Calculated properties

According to HSE06, Cd5SSeTe3 [R3m, no. 160] (21% unlike-species pairs, R3m ordering) (remark: doubtful: it includes the strain energy of another functional's geometry) has an energy per atom referenced to the R3m-ordered phase with 14% unlike pairs of 0.600 meV atom⁻¹.